Within DFT-r2SCAN, the (001) face of yttrium disulfide (P21/c, No. 14) (film 3.9 angstroms in thickness) is found to have a CBM depth below vacuum of 3.58 eV.
Within r²SCAN+D3(BJ), a neutral Se-on-Sn antisite in a sheet of Sn2TeSe6 (27-atom cell) is found to have a CBM depth below vacuum of 4.98 eV.
Within DFT-r2SCAN, the (001) face of orthorhombic CsAgCl2 (film 5.5 angstroms in thickness) is found to have a CBM depth below vacuum of 2.24 eV.
Within DFT-PBEsol, the (010) face of gadolinium(III) fluoride (Pnma, No. 62) (film 7.0 angstroms in thickness) is found to have a CBM depth below vacuum of 4.40 eV.
The (010) surface of In2Ga2BAs5 (Cm) (7.9 Å film) was studied in DFT-r2SCAN, where its CBM depth below vacuum equals 4.05 eV.
Within SOGGA, the (100) face of Ag2 Be1 Sn1 Te4 (I-42m, No. 121) (film 6.1 angstroms in thickness) is found to have a CBM depth below vacuum of 4.53 eV.
A nanosheet of In1 S1 Sb1 Te2 (Pm, No. 6) (number of layers: 2) was studied in MS-PBEl (remark: doubtful), where its CBM depth below vacuum equals 5.14 eV.
A nanosheet of At2 Sn1 (P63mc, No. 186) (number of layers: 2) was studied in DFT (LDA), where its CBM depth below vacuum equals 4.34 eV.
Within mTASK, the (100) surface of BaSe2S (P-421m) (3.5 Å film) is found to have a CBM depth below vacuum of 2.30 eV.
Within PBEsol+D3(BJ), the (110) face of delta-lithium aluminium oxide (film 6.9 angstroms in thickness) is found to have a CBM depth below vacuum of 2.04 eV.
A neutral Se vacancy defect (Vac_Se) (4-fold site) in a sheet of H1 Se2 Y1 (supercell size: 32 atoms) was studied in DFT-r2SCAN (remark: doubtful), where its CBM depth below vacuum equals 4.05 eV.
The (110) surface of zinc-blende AlAs (F-43m) (8.0 Å film) was studied in DFT-PBEsol, where its CBM depth below vacuum equals 4.35 eV. Measurements on AlAs (zincblende, F-43m) find an electron affinity of 3.5 eV (298 K).